Calculated properties

* NiNb$_{3}$ (#223), neutral Nb-on-Ni antisite defect, Ni-rich environment, 32 atoms per supercell: r²SCAN E$_{form}$ 0.76 eV
* CdAl2Te4 (P-42m), neutral Al vacancy, 28-atom cell, from the pure elements: LDA (remark: doubtful: it includes the strain energy of another functional's geometry) E$_{form}$ 2.76 eV